Calculated properties

LDA predicts that wurtzite AlN alloyed with Mg and V at 8.33% and 4.17% of the cation sites, respectively (unstressed, disorder represented by a single Al₄₂Mg₄V₂N₄₈ quasirandom cell) (remark: not checked against measurements) has a cell length a of 3.113 Å and a unit-cell parameter c of 4.956 Å.
rev-vdW-DF2 gives the band of the antisymmetric deformation of CH3 bonded to Si (6 modes per cell) at the reacting site after the step O-H* + SiMe3(NMe2) → O-SiMe3* + HNMe2 on hydroxylated MgO(111), with 13.1 bridging OH per nm² (0.9 nm² cell) (remark: not checked against measurements; the product may have lower forms) an IR band intensity per simulation cell (electric field along the surface normal) of 6.1 km/mol.
LAK + Boltzmann transport with a constant relaxation time predicts that tetragonal zirconium(II) hydride (r2SCAN-optimized geometry) (remark: the same calculation in r2SCAN missed its lab check on Hall coefficients for a constant mean free path) has a 295 K ordinary Hall coeff. (low field, B along a, − for electrons, + for holes) of -5.00 ×10⁻¹⁰ m³/C, a low-field ordinary Hall coefficient R_H at 295 K for B ∥ c of -11.8 ×10⁻¹⁰ m³/C and a direction-averaged ordinary low-field Hall coefficient R_H at 295 K (negative for electrons) of -7.28 ×10⁻¹⁰ m³/C.
PBEsol ΔSCF on r2SCAN geometries gives a F interstitial defect next to substitutional N (Fᵢ–N_Si) in elemental silicon (charge 0, atom: Si with 1 N at 1.84 Å and 3 Si at 2.34 to 2.45 Å, 1.8 Å from the defect) (remark: such values missed their lab check; one k-point can split like atoms by about 0.3 eV; the frozen core may make Si's shifts 10 to 20% too large) a ΔBE(Si 2p) vs. defect-free bulk of 0.83 eV.
r2SCAN+rVV10 gives the reaction O-H* + Hf(NMe2)4 → O-Hf(NMe2)3* + HNMe2 (Hf(NMe2)4 = tetrakis(dimethylamido)hafnium) at a full inhibitor layer of pivalic acid (bound by tBuCOOH + OH* → C5H9O2* + H2O; 3.3 per nm²) on non-crystalline HfO₂ with 6.7 surface OH groups per square nanometer (surface cell area 1.19 nm²) (remark: not checked against measurements; a surface atom is drawn up, over an unknown barrier; one patch of a glass that a learned potential made) a reaction energy from the separated reactants to the adsorbed products of 0.93 eV and a reaction energy from the separated reactants to the separated products of 1.08 eV.
B2GP-PLYP-D3(BJ)//ωB97X-D3(BJ) gives gaseous ReBr (name: rhenium monobromide) (remark: not checked against measurements) a vertical detachment energy (VDE) of the anion of 1.99 eV.
rev-vdW-DF2//r2SCAN+rVV10 gives the etch step *NbO + *F → NbOF(g) (the Nb is an adatom, and takes F from the terrace) on Nb(110) with 7.3×10¹⁴ cm⁻² F adsorbed on the terrace (1.23 nm² supercell) (remark: not checked against measurements; its electronic state is in doubt) an E_act of 0.34 eV.
rev-vdW-DF2//r2SCAN+rVV10 predicts that N₂H₄(ads) on Si₀.₅Ge₀.₅(100)-(2×1)-H, with two H per dimer, one on each atom (not dissociated, surface concentration 0.82E14 cm-2) (remark: not checked against measurements; one random arrangement of the alloy) has an adsorption energy E_ads (negative = exothermic) of -0.29 eV.
CCSD(T)//ωB97X-D3(BJ) predicts that the gas-phase electron–PCl₃ collision process yielding the PCl₂⁺ fragment ion, a neutral Cl atom and 2 free electrons (remark: not checked against measurements) has a reaction threshold energy from thermochemistry at 0 K of 11.81 eV.
RPBE on r2SCAN+rVV10 geometries predicts that the Ru/o-Hf₀.₅Zr₀.₅O₂/Ru stack in short circuit ((111)-oriented Pca2_1 film, (0001)-oriented metal) (6 cation planes thick, ordered alloy, hcp Ru strained to fit the film, abrupt single-domain model, polarization counted from cubic fluorite, with 1 O added for each outermost cation at its top interface, polarized toward the top interface) (remark: not checked against measurements; includes any change in the interface's reconstruction) has an uncorrected reaction energy for adding oxygen to the stoichiometric interface from O₂ at 0 K of -2.15 eV per O added.
r2SCAN predicts that the (301)[010] symmetrical tilt grain boundary in TiO₂ with the rutile structure (remark: may depend on the cell's size) has a largest cavity radius, center to nearest nucleus of 2.01 Å.
rev-vdW-DF2//r2SCAN+rVV10 predicts that the reaction C4H10O3P* → C4H10O2P* + O* at a full inhibitor layer of butylphosphonic acid (bound by BuPO3H2 → PC4H10O3* + ½ H2; 5.9 per nm²) on bare Mo(110) (1.54 nm² cell) (remark: r2SCAN+rVV10 missed its lab check on layers' densities and losses; a structure isn't fully relaxed; other bonds change too) has a ΔE‡ of 1.44 eV.
binary-encounter-Bethe (BEB) theory on Hartree-Fock orbitals with an ωB97M-V threshold gives gaseous WO2Me2 (name: dimethyldioxotungsten) (remark: not checked against measurements; Hartree-Fock's electronic state may differ from DFT's) an electron-impact total ionization cross section (TICS) at 100 eV of 11.9 Å², an electron-impact total ionization cross section (TICS) at 200 eV of 9.90 Å², an electron-impact total ionization cross section (TICS) at 500 eV of 6.03 Å² and an electron-impact total ionization cross section (TICS) at 1000 eV of 3.71 Å².
ωB97X-D3(BJ) predicts that gaseous SiF3(StBu)⁺ (doublet, cation of: (tert-butanethiolato)trifluorosilane) has an E_ZPE of 3.641 eV.
transition-state theory on ωB97M-V//PBE0-D3(BJ) with Lindemann falloff predicts that the gas-phase reaction SiH3OCH(CH2N(CH3)2)(CH3) → CH3N(CH3)CH2C(CH3)O + SiH4 (remark: this method missed its lab check on main-group rates) has a log10(k/s⁻¹) at 300 °C and 100 Pa N₂ of -10.6.
a collision-limit estimate on CCSD(T)//PBE0-D3(BJ) gives the gas-phase reaction TaCl5(SMe2) → TaCl5 + Me2S (remark: not checked against measurements) a log10 of an upper bound on the high-pressure rate constant in s⁻¹ at 200 °C of 8.2, a log10 of an upper bound on the high-pressure rate constant in s⁻¹ at 300 °C of 9.9 and a log10 of an upper bound on the high-pressure rate constant in s⁻¹ at 400 °C of 11.1.